Simulation summary

1. tetragonal Co8Pt intermetallic [I4/mmm]: PBEsol lattice constant a 7.494 Å, lattice parameter c 3.530 Å, ρ 11.17 g/cc, mean distance to the closest neighbouring atom 2.418 Å, average nearest-neighbor distance around Co (CN = 12) 2.492 Å
2. Ti2Mo3S10 [Cm]: r2SCAN+D3(BJ) lattice constant a 15.20 Å, b-axis length 3.232 Å, lattice parameter c 11.11 Å, ρ 4.309 g/cc, mean distance to the closest neighbouring atom 2.397 Å, β angle of the conventional unit cell 95.78 deg
3. barium platinum silicide (BaPt4Si4), (100)-oriented slab, around 13 Å in thickness, indices relative to the ordered structure's axes: PBEsol lattice constant a 4.600 Å, b-axis length 8.439 Å, mean distance to the closest neighbouring atom 2.469 Å, z_max − z_min of the atomic positions 11.18 Å
4. CoCu2Al2 [I4/mmm]: PBEsol lattice constant a 2.700 Å, lattice parameter c 17.55 Å, ρ 6.231 g/cc, mean distance to the closest neighbouring atom 2.516 Å, average nearest-neighbor distance around Cu (CN = 12) 2.582 Å
5. Sc3InN4 [Pmmn], Mn substituting for Sc (site 2 of 3), 1 in 12: r²SCAN lattice constant a 3.194 Å, b-axis length 4.563 Å, lattice parameter c 12.72 Å, average distance from the dopant site to its 6 nearest neighbors 2.223 Å, atomic volume change ΔΩ/Ω_0 -0.865 %
6. tetragonal La2PdZnAs2O2 [P-4m2], sulfur substituting for arsenic (SAs), substitution level 1/8: r²SCAN lattice constant a 4.108 Å, lattice parameter c 8.918 Å, average distance from the dopant site to its 4 nearest neighbors 2.738 Å, atomic volume change ΔΩ/Ω_0 0.056 %
7. tetragonal CuIn5S4Se4 [P-42m]: r²SCAN lattice constant a 5.713 Å, lattice parameter c 11.34 Å
8. cubic barium iridium germanide (BaIrGe) [P213], calcium substituting for barium (CaBa), substitution level 1/8: r²SCAN lattice constant a 6.702 Å, atomic volume change ΔΩ/Ω_0 -2.548 %
9. BaPtBi3 [P1], La substituting for Ba, 1 in 6: r²SCAN lattice constant a 6.659 Å, b-axis length 6.617 Å, lattice parameter c 7.093 Å, average distance from the dopant site to its 16 nearest neighbors 3.784 Å, atomic volume change ΔΩ/Ω_0 -0.532 %
10. Ta4V2C3 [P3m1], Nb substituting for Ta (site 3 of 4), 1 in 16: r²SCAN lattice constant a 3.051 Å, lattice parameter c 14.38 Å, average distance from the dopant site to its 3 nearest neighbors 2.181 Å, atomic volume change ΔΩ/Ω_0 0.096 %
11. Sr2Pd2Ga intermetallic, (100)-oriented slab, around 10 Å in thickness, indices relative to the ordered structure's axes: PBEsol lattice constant a 5.938 Å, b-axis length 7.995 Å, mean distance to the closest neighbouring atom 2.709 Å, z_max − z_min of the atomic positions 8.308 Å
12. Pt6BSi17P12 [P1]: r²SCAN lattice constant a 8.348 Å, b-axis length 9.153 Å, lattice parameter c 9.508 Å